Calculated properties

## restructured pre-fluorinated monoclinic ZrO2(-111) carrying F, following adsorption of 6.0 HF molecules per nm², reaction HF(g) → HF(surface, split or whole), simulation cell with a 1.33 nm² cross-section parallel to the surface
rev-vdW-DF2//r²SCAN+rVV10 results
remark: not checked against measurements; a rebuilt layer, which a real surface needn't reach
mean reaction energy between zero coverage and this coverage: -0.98 eV
mean energy of reaction for raising the coverage from 4.5 per nm² to this value: -1.17 eV

## Cu2O(100) with 5.6 bridging OH per nm² (a model of copper's native oxide), reaction Hf(NMe2)4 → Hf(NMe2)3* + NMe2* (Hf(NMe2)4 = tetrakis(dimethylamido)hafnium) at a full inhibitor layer of butylphosphonic acid (bound by BuPO3H2 + OH* → PC4H10O3* + H2O; 5.6 per nm²), 1.43 nm² cell, gas at 10 Pa
transition-state theory on HSE06-D3(BJ)//r²SCAN+rVV10 results
remark: not checked against measurements; a surface atom is drawn up, over an unknown barrier; an inhibitor lifts off the surface, over an unknown barrier; from a constrained structure, not a true saddle; includes a rearrangement of the surface; its electronic state is in doubt; the final products' energy is unknown; with estimated vibrations
log10 of the net rate per site in s⁻¹ at 150 °C, for this reaction in the absence of competing ones: -85.2
log10 of the net rate per site in s⁻¹ at 250 °C, for this reaction in the absence of competing ones: -69.9
log10 of the net rate per site in s⁻¹ at 350 °C, for this reaction in the absence of competing ones: -59.4

## pristine RuAl(110), I atom (bonded to Si; one of 2 alike) of intact adsorbed SiI4, at a coverage of 1.00/nm²
RPBE ΔSCF on r²SCAN+rVV10 geometries results
remark: not checked against measurements; at best metastable, as a reacted form is lower; a charge-transfer final state, so the main line may lie higher
I 3d5/2 BE shift (after adding the work function of the surface without adsorbates, reference: I attached to Si in SiI4 vapor): -2.76 eV

## dimerized Si(100)-(2×1) surface saturated with one Cl atom per dimer atom, tricarbonyl(2,3-dimethylbutadiene)ruthenium adsorbed, cell footprint 1.18 nm²
r²SCAN+rVV10 results
shortest distance from the molecule's H to the surface's Cl: 2.89 Å

## an isolated pair of neutral Cl and As atoms, lowest electronic state found, relative to the separate atoms
scalar-relativistic ωB97M-V results
remark: not checked against measurements
interaction energy at a separation of 0.2 Å: 10483.1 eV
interaction energy at a separation of 0.25 Å: 6445.6 eV
interaction energy at a separation of 0.3 Å: 4167.4 eV
interaction energy at a separation of 0.35 Å: 2836.1 eV
interaction energy at a separation of 0.4 Å: 2022.6 eV
interaction energy at a separation of 0.45 Å: 1493.1 eV

## Si2Cl6 on the clean, siloxane-closed (0001) surface of α-quartz SiO2, adsorbed as the whole molecule, 0.70 per square nanometre
ωB97M-V//r²SCAN+rVV10 results
remark: not checked against measurements
adsorbate binding energy Eb (more negative = stronger binding): -0.50 eV

## polar o-HfO2 with 3.12% of the cations replaced by Mg and 1.56% of the O sites left vacant as compensation, (001) film with εxx = εyy = -1% in the film plane, one Hf31MgO63 SQS supercell, all polar units switched together via the tetragonal phase
r²SCAN results
remark: the same calculation in r2SCAN+rVV10 missed its lab check; real films switch at far lower fields
intrinsic coercive field from the maximum slope of the switching path, forward: 16.6 MV/cm
backward intrinsic coercive field (maximum-slope estimate from the switching path): 14.2 MV/cm

## rearranged OH-bearing amorphous Al2O3 slab with 3.6 Br atoms per nm² in place of OH, removal of one surface atom as AlBr3(g), simulation cell with a 1.11 nm² cross-section parallel to the surface
HSE06//r²SCAN+rVV10 results
remark: not checked against measurements; a rebuilt layer, which a real surface needn't reach; an upper bound; one patch of a glass that a learned potential made
E_removal (easiest site found, any ligands from the surface): 5.38 eV

## substitutional Fe on the W site in freestanding 2H-WSe2 monolayer
r²SCAN+rVV10+SOC results
remark: such values missed their lab check
E(+/0) - E_VBM: 0.02 eV
donor ionization energy (+/0): 1.39 eV
(+1/0) transition level referenced to vacuum: -5.06 eV
acceptor ionization energy (0/-): 0.83 eV
E_CBM - E(0/-): 0.58 eV
(0/-1) transition level referenced to vacuum: -4.26 eV

## silicon oxycarbide (amorphous, 9 at% C, 0 at% H, model formula Si42C10O64), reaction Si-C + H2 → Si-H + H-C of one molecule with one Si-C bond, at a 1.89 Å scissile bond chosen as representative, where the attacked silicon has 2 O and 2 C ligands and the leaving carbon binds 4 Si, its other bonds at 84°, 103° and 112° to this one
r²SCAN on r²SCAN+rVV10 geometries results
remark: not checked against measurements; the glass is a bond-switching model
energy of the pre-reaction complex relative to the gas-phase molecule and the bare glass: 0.34 eV

## LuSi (space group Cmcm), 0.2 at.% Lu-rich
PBEsol + dilute-defect thermodynamics results
remark: the same calculation in r2SCAN missed its lab check on diffusion in compounds; a lower path may exist
Q_eff (E_f + Em) for diffusion via Si vacancies, ∥ a, 300 °C: 4.70 eV
total effective activation energy Qa for diffusion parallel to the a axis by the Si antisite/vacancy defect pair at 300 °C, sum of formation and migration terms: 11.59 eV
Q_eff for a-axis diffusion via divacancies at 300 °C, E_f + Em: 5.50 eV

## gaseous GeH2Br2, name: dibromogermane
PBE0-D3(BJ)//ωB97X-D3(BJ) results
vertical ionization potential: 10.36 eV